{"formula": "In2Al3P2As3", "sg": "Imm2, #44", "case": "(1 0 0) face, t_film = 8.1 Å", "xc": "HSE06", "E_vac − E_VBM [eV]": 5.58}
{"formula": "KHgTlTe", "sg": "F-43m", "xc": "PBEsol", "mean atomic volume [Å^3/atom]": 31.9}
{"formula": "BiMnO3 (bismuth manganite)", "sg": "Pnma, #62", "case": "(1 0 0) face, t_film = 5.6 Å", "xc": "HSE06", "magnetic moment [μ_B/atom]": 0.80}
{"formula": "SrRuSn3", "sg": "I4mm, #107", "case": "(1 0 0) face, t_film = 7.2 Å", "xc": "r2SCAN", "surface formation energy [J/m^2]": 0.80}
{"formula": "In8AlGaP6Sb4", "sg": "C2, #5", "xc": "evGW@r2SCAN", "calculated band gap [eV]": 0.67}
{"formula": "Cs2ZnCl3F2", "sg": "Amm2, #38", "xc": "PBEsol", "density of electronic states g(E) within roughly 0.4 eV on either side of the Fermi level [states/eV per atom]": 1.027}
{"formula": "Mg4LaY", "sg": "F-43m", "xc": "PBEsol", "density of electronic states g(E) within roughly 0.4 eV on either side of the Fermi level [states/eV per atom]": 1.051}
{"formula": "AgAl", "sg": "Fd-3m, #227", "case": "(0 0 1) face, t_film = 6.0 Å", "xc": "LDA", "remark": "doubtful", "workfunction [eV]": 4.56}